Compound & Symmetry & Method & Remark & Result \\
\hline
W2Co3Si & P63/mmc & r²SCAN & - & ⟨V_Bader⟩(W) 14.2 Å³; ⟨V_Bader⟩(Co) 10.6 Å³; ⟨V_Bader⟩(Si) 10.7 Å³ \\
orthorhombic PdF4 & Fdd2, no. 43 & HSE06 & - & computed minimum vertical gap between the valence and conduction bands 2.98 eV; computed band gap in the presence of spin-orbit coupling 2.98 eV \\
Sr2Pd4InSn3 & P-4m2 & r²SCAN & - & density ρ 7.65 g/cm³ \\
orthorhombic NiPt3 & Imm2, no. 44 & r²SCAN & - & Ni–Pt nearest-neighbor distance 2.67 Å; shortest Pt–Pt bond length 2.71 Å \\
triclinic C17H14BrNO4 & P-1, no. 2 & r2SCAN+rVV10 & - & electric field gradient V_zz at N -6.00 ×10²¹ V/m²; (V_xx − V_yy)/V_zz at the N site 0.27; abs(C_Q) for N 2.97 MHz; highest nuclear quadrupole resonance frequency of nitrogen 2.42 MHz; electric field gradient V_zz at Br 73.5 ×10²¹ V/m²; (V_xx − V_yy)/V_zz at the Br site 0.08 \\
Ta5Nb4Fe & P4/mmm & r²SCAN & - & computed band gap in the presence of spin-orbit coupling 0.00 eV \\
Na5FeO4 & Pbca & r2SCAN+U & - & ⟨V_Bader⟩(Na) 9.1 Å³; ⟨V_Bader⟩(Fe) 9.9 Å³; ⟨V_Bader⟩(O) 20.5 Å³ \\
Mg3Ru3Ge2Si & P-62m & r²SCAN & - & electric field gradient V_zz at Si -1.06 ×10²¹ V/m²; (V_xx − V_yy)/V_zz at the Si site 0.00 \\
BaSr2Re2O9 & R-3m & r²SCAN & - & volume 13.0 A^3/atom \\
orthorhombic Sc3Zr5 & Pmm2, no. 25 & r²SCAN & - & shear modulus μ 41.9 GPa; Young modulus 107 GPa; Poisson's ratio 0.27; density ρ 5.14 g/cm³; bulk modulus B 78.2 GPa; universal elastic anisotropy index 0.06 \\
WMo3S8 & P-6m2 & r2SCAN with spin–orbit coupling & - & SOC-induced valence-band spin splitting 0.00 meV; spin splitting Δ_CB 12 meV \\
monoclinic Rb3PaU2S6 & C2/m, no. 12 & r2SCAN+rVV10 & - & mean net atomic charge of Rb from Bader analysis 0.78 e; mean net atomic charge of Pa from Bader analysis 2.07 e; mean net atomic charge of U from Bader analysis 1.86 e; mean net atomic charge of S from Bader analysis -1.36 e \\
tetragonal Sr2Zn4Sn3Bi & P-4m2, no. 115 & r²SCAN & - & N(E_F) with SOC 0.20 per eV per atom \\
Sc3SiSe2 & Immm & r²SCAN & - & C44 47.6 GPa; C55 75.5 GPa; C66 46.5 GPa \\
Cs2HgBr4 & Pnma & HSE06 & - & computed E_g 3.52 eV \\
CsCl-type ScCu & - & r²SCAN & - & Im ε_inter at ħω = 3 eV 8.0; Im ε_inter at ħω = 5 eV 7.7 \\
Li4MnF7 & P-1 & r2SCAN+U & - & heat of formation -3.04 eV/atom \\
orthorhombic TlFe2S2 & Cmcm, no. 63 & r²SCAN & - & volume 19.6 A^3/atom \\
monoclinic LaPI & C2/m, no. 12 & r2SCAN+rVV10 & - & hole effective mass along the a axis 0.81 m₀; hole eff. mass (b direction) 2.6 m₀ \\
orthorhombic Sr2Au5Ge3 & Ibam, no. 72 & r²SCAN & - & heat of formation -0.52 eV/atom \\
orthorhombic Pa3NpN7 & Cmcm, no. 63 & r²SCAN & - & c-axis electron effective mass 2.1 m₀; electron effective mass along [010] 3.5 m₀; m_e* along a 6.3 m₀ \\
tetragonal YRh2Al9 & I4_1/amd, no. 141 & r²SCAN & - & mean net atomic charge of Y from Bader analysis 1.60 e; mean net atomic charge of Rh from Bader analysis -4.56 e; mean net atomic charge of Al from Bader analysis 0.83 e \\
rhombohedral Cu3ScS3 & R-3, no. 148 & r²SCAN & - & splitting of the top two valence bands 0.00 eV \\
monoclinic Cu4Ag3Au2 & C2/m, no. 12 & r²SCAN & - & Im ε_inter at ħω = 0.5 eV 68; Im ε_inter at ħω = 0.75 eV 25; Im ε_inter at ħω = 1 eV 9.2; Im ε_inter at ħω = 1.25 eV 4.4; Im ε_inter at ħω = 1.5 eV 2.4; Im ε_inter at ħω = 2 eV 4.8 \\
monoclinic Sr3In2Ge4 & C2/m, no. 12 & r²SCAN & metallic, and in good metals electrons carry most of the heat & B/G ratio 1.66; P-wave velocity V_P 3.95 km/s; transverse acoustic velocity 2.29 km/s; average elastic wave velocity v_m 2.54 km/s; Debye characteristic temperature 253 K; minimum lattice thermal conductivity κ_min 0.53 W/m-K \\
orthorhombic VW & Cmmm, no. 65 & r²SCAN & - & V–W nearest-neighbor distance 2.63 Å \\
tetragonal Ti6FeRh & I4/mmm, no. 139 & r²SCAN & - & total magnetic moment per atom 0.08 Bohr magnetons per atom \\
rhombohedral CaLa3Ni8 & R3m, no. 160 & r²SCAN & - & electric field gradient V_zz at Ca -0.15 ×10²¹ V/m²; (V_xx − V_yy)/V_zz at the Ca site 0.00; abs(C_Q) for Ca 0.150 MHz; highest nuclear quadrupole resonance frequency of calcium 0.032 MHz \\
CuP2Se6 & C2/c & r2SCAN+rVV10 & - & Cu 3d electron count per atom (filled states) 9.7; centre of gravity of the occupied Cu 3d states with respect to the Fermi energy -2.14 eV; P 3p electron count per atom (filled states) 3.0; Se 4p electron count per atom (filled states) 4.3; centre of gravity of the occupied Se 4p states with respect to the Fermi energy -2.87 eV \\
Mg2Ir2Ge & Immm & r²SCAN & - & Im ε_inter at ħω = 0.5 eV 40; Im ε_inter at ħω = 0.75 eV 19; Im ε_inter at ħω = 1 eV 13; Im ε_inter at ħω = 1.25 eV 13; Im ε_inter at ħω = 1.5 eV 17; Im ε_inter at ħω = 2 eV 12 \\
monoclinic Ni2MnSe4 & C2/m, no. 12 & r²SCAN & - & total magnetic moment per atom 0.00 Bohr magnetons per atom \\
monoclinic K2Sr2UO6 & C2/m, no. 12 & r²SCAN & - & splitting of the top two valence bands 0.00 eV \\